4H-carborundum [P63mc], V_Si–O_C pair, 4H polytype, charge 0, spin 1, on the hexagonal site of C and the quasi-cubic site of Si, about Cs symmetry, nucleus: C with 4 Si at 1.88 to 1.90 Å, 2.95 Å from the atom with the most spin, mean of 2 alike by r²SCAN on HSE06 geometries (remark: in a test radical the isotropic part was over 25% off the all-electron value) => ¹³C Fermi contact term a 8.27 MHz, b(¹³C) (where A∥ = a + 2b) 1.90 MHz
C [Fd-3m], interstitial C next to interstitial C, charge +1, spin 1/2, about C2h symmetry, nucleus: C with 4 C at 1.41 to 1.56 Å, 3.25 Å from the atom with the most spin, mean of 2 alike by PBEsol on HSE06 geometries (remark: not a gapped ground state in this method) => ¹³C Fermi contact term a 10.9 MHz, b(¹³C) (where A∥ = a + 2b) 2.07 MHz, net spin within the atom's Voronoi cell 0.015 electrons
alpha-quartz silicon(IV) oxide [P3221], Ge_Si–C_Si pair, charge +1, spin 1/2, about C1 symmetry, nucleus: C with 3 O at 1.27 to 1.28 Å, part of the defect, 2.48 Å from the atom with the most spin by r²SCAN on HSE06 geometries (remark: in a test radical the isotropic part was over 25% off the all-electron value) => ¹³C Fermi contact term a 0.02 MHz, b(¹³C) (where A∥ = a + 2b) 1.02 MHz
monoclinic hafnium(IV) oxide, Si_Hf–C_O pair, charge +3, spin 1/2, on the O site with 3 Hf at a mean 2.08 Å, about C1 symmetry, nucleus: C with 2 O at 1.33 to 1.38 Å, 1 Si at 1.84 Å and 1 Hf at 2.71 Å, part of the defect and with the most spin by PBEsol on HSE06 geometries => ¹³C Fermi contact term a 86.1 MHz, b(¹³C) (where A∥ = a + 2b) 48.0 MHz, net spin within the atom's Voronoi cell 0.504 electrons